Calculated properties

| Compound | Space group | Case | Functional | Remark | Result | experiment |
|---|---|---|---|---|---|---|
| MnNi3S4 | P-43m | - | DFT (r2SCAN) | without LO-TO splitting | ω_max(Γ) 434 cm-1 | - |
| Ir-Re compound IrRe3 | Pm-3m, cubic | - | SevenNet-0 (machine-learned potential) | - | ΔH_f -0.12 eV per atom | - |
| Mo-Pd compound MoPd5 | Cmmm, orthorhombic | - | PBEsol+SOC | - | electronic DOS in a window of about ±0.2 eV centered on the Fermi energy 0.875 states/eV per atom | - |
| MgZnO2 | C2/m | -1% uniaxial strain along [010] | DFT (r2SCAN) | - | lattice parameter a 9.961 Å; lattice constant b 2.968 Å; lattice parameter c 5.198 Å; volumetric mass density 5.338 g/cm3; average distance from each atom to its closest neighbor 2.102 Å; min. Mg–1NN distance 2.090 Å | - |
| potassium magnesium silver telluride (KMgAgTe2) | I-4m2, tetragonal | - | hybrid DFT (HSE06) | - | theoretical band gap E_g 2.23 eV | - |
| thallium tungsten oxide (Tl6WO12) | R-3, rhombohedral | - | revPBE0 | - | theoretical band gap E_g 2.10 eV | - |
| Sb2OSe2 | Cmc21, orthorhombic | - | r2SCAN+D3(BJ)-ATM | - | directionally averaged hole effective mass (harmonic mean) 0.547 m_0 | - |
| ordered CdS0.75Se0.125Te0.125 | R3m, rhombohedral | +2% uniaxial strain along [0001] | PET-OMAD-S (machine-learned potential) | without LO-TO splitting | ω_max(Γ) 286 cm-1 | - |
| copper silicide (Cu4Si) | Cmmm, orthorhombic | - | hybrid DFT (HSE06) | - | theoretical band gap E_g 0.00 eV | - |
| Mo-Ru-Cu compound Mo2RuCu | P4mm, tetragonal | - | DFT (PBEsol) | - | lowest optical phonon frequency at Γ (imaginary shown as negative) 91.18 cm-1 | - |
| KInSi2O6 | C2/c, monoclinic | - | DFT (PBEsol) | - | low-frequency dielectric constant 7.4 | - |
| SrHgSi | P63/mmc | +2.4% uniaxial strain along [0001], other dimensions held | DFT-LDA | - | strain-induced change in total energy 3.253 meV per atom; σ (uniaxial, tension positive) 1.792 GPa | - |
| La-Ag-Mg-In compound LaAgMgIn4 | P4/mmm, tetragonal | - | PET-OMAD-S (machine-learned potential) | - | ΔH_f -0.29 eV per atom | - |
| Ag-Ta-W-Mo compound AgTaWMo | Pmmm, orthorhombic | - | HSEsol | - | electronic DOS in a window of about ±0.2 eV centered on the Fermi energy 0.549 states/eV per atom; Fermi-surface average of v_F 4.430 10⁵ m/s | - |
| InAl2P2N | I-4m2, tetragonal | - | DFT (PBEsol) | - | conduction-band effective mass 0.08 m_0 | - |
| Cu-Ni-Ag-In compound CuNiAgIn2 | Cm, monoclinic | - | hybrid DFT (HSE06) | - | electronic DOS in a window of about ±0.4 eV centered on the Fermi energy 0.351 states/eV per atom | - |
| Ti-Pt compound Ti3Pt | Pm-3n, cubic | +1% biaxial strain in the (111) plane | HSEsol+SOC | - | theoretical band gap E_g 0.00 eV | unstrained Ti3Pt (A15, Pm-3n): band gap = 0 eV (a metal, no gap) |
| Ti-W compound Ti3W5 | I-4m2, tetragonal | - | PET-OMAD-S (machine-learned potential) | - | average volume per atom 15.6 Å^3/atom | - |
| LiHg2TlSe2S2 | C2 | - | DFT (r2SCAN) | - | ΔH_f -0.50 eV per atom | - |
| NiSe6I2 | P-1 | - | MS1 | doubtful | directionally averaged hole effective mass (harmonic mean) 1.326 m_0 | - |
| silver copper titanium sulfide (Ag2Cu2TiS4) | I-42m, tetragonal | - | hybrid DFT (HSE06) | - | theoretical band gap E_g 2.53 eV | - |
| RbCs2TeH | P4/mmm | - | DFT (PBEsol) | - | low-frequency dielectric constant 14.8 | - |
| NaGeO6I | P312, trigonal | -1% biaxial strain in the (0001) plane | TASK | - | theoretical band gap E_g 4.44 eV | - |
| BaSrCuO2Se | I4/mmm | +1% biaxial strain in the (001) plane | DFT (PBEsol) | without LO-TO splitting | ω_max(Γ) 457 cm-1 | - |